First-principles data

compound	space group	functional	remark	result
PtNiSi₂	Pmc2₁	AM05	doubtful: it includes the strain energy of another functional's geometry	heat of formation -0.66 eV/atom
Pd3Au2Ag	Amm2	PET-OMat-S (machine-learned potential)	-	bulk modulus B 142 GPa